DFT results

crystal  space group  theory  E_f [eV per atom]
InGaTlSb3  Cc  DFT-HSE06  -0.12